{"formula": "orthorhombic SbAs3", "sg": "Pmm2, orthorhombic", "xc": "DFT (r2SCAN)", "avg. Bader charge (Sb) [e]": 0.45, "avg. Bader charge (As) [e]": -0.15}